ωB97M-V/SMD//B3LYP-D4 predicts that Si–O bond cleavage in the silicon oxynitride cluster model Si(NH2)3-OSiH3 by H3PO4 together with H3O⁺ in aqueous solution (associative mechanism, 3 additional explicit waters, preformed etchant complex at 1 mol/L) (remark: this method missed its lab check; probably overstates the barrier, as another protonated group would leave first) has a gas-phase electronic part of the Gibbs energy barrier at 25 °C of 137.1 kJ/mol, a continuum solvation part of the Gibbs energy barrier at 25 °C of -60.6 kJ/mol, a zero-point part of the Gibbs energy barrier at 25 °C of -2.3 kJ/mol, a thermal enthalpy part of the Gibbs energy barrier at 25 °C of -2.7 kJ/mol and an entropic (-TΔS) part of the Gibbs energy barrier at 25 °C of 5.1 kJ/mol.
ωB97M-V/SMD//B3LYP-D4 predicts that the aqueous-phase reaction of two molecules of HF with the low-k SiCOH model cluster Si(CH3)2(OH)–OSiH3 that breaks the Si–O bond (associative mechanism, 3 additional explicit waters, preformed etchant complex at 1 mol/L) (remark: this method missed its lab check) has a gas-phase electronic part of the Gibbs energy barrier at 25 °C of -1.8 kJ/mol, a continuum solvation part of the Gibbs energy barrier at 25 °C of 9.0 kJ/mol, a zero-point part of the Gibbs energy barrier at 25 °C of 8.6 kJ/mol, a thermal enthalpy part of the Gibbs energy barrier at 25 °C of -1.4 kJ/mol and an entropic (-TΔS) part of the Gibbs energy barrier at 25 °C of 59.2 kJ/mol.